| Compound | Symmetry | Case | Theory | Remark | Compression modulus [GPa] | observed |
|---|---|---|---|---|---|---|
| TaCo₆Ag₅ | #65 | - | PET-OMat-S (machine-learned potential) | - | 126 | - |
| UCoSn5 | P4/mmm | - | PET-OMat-S (machine-learned potential) | - | 67 | - |
| Fe₄CoSi₂ | #166 | - | MACE-MPA-0 (machine-learned potential) | - | 166 | - |
| InAl₅P₂As₄ | #8 | - | PET-MAD-S 1.6 (machine-learned potential) | - | 69 | - |
| BaMgPH | #129 | - | SevenNet-0 (machine-learned potential) | - | 41 | - |
| Cu₂Sc₂SiGeSe₈ | #5 | - | SevenNet-0+D3(BJ) (machine-learned potential) | - | 35 | - |
| SnO2 | Fd-3m | - | r²SCAN | - | 96 | SnO2 (rutile, P42/mnm): bulk modulus = 211.73 GPa (298 K, isothermal, Hill average from single-crystal constants, ultrasonic pulse) |
| Hf2PtNiSi2 | R3m | on the lattice of Ti2PtNiSi2 | GGA-PBEsol | - | 263 | - |
| Co5Cu2 | C2/m | - | SevenNet-0 (machine-learned potential) | - | 176 | - |
| Sc₃SnC₂ | #194 | - | r²SCAN | - | 100 | - |
| HfFeCo₄ | #216 | - | PET-OMat-S (machine-learned potential) | - | 166 | - |
| LaLuCu₂O₄ | #164 | - | GAM | - | 102 | - |
| La₂Ti₂HfZrPt₄ | #21 | same cell size and shape as La₂Sc₂HfZrPt₄ | GGA-PBEsol | - | 105 | - |
| Mg₄Pd₃Zn | #166 | - | PET-OMat-S (machine-learned potential) | - | 81 | - |
| Mg₂LaZnAs₃ | #194 | - | PET-OMAD-S+D3(BJ) (machine-learned potential) | - | 60 | - |
| LaCuF₆ | #148 | - | SevenNet-l3i5 (machine-learned potential) | doubtful: it relaxed to a cell whose proportions differ from the given one's by over 8% | 10 | - |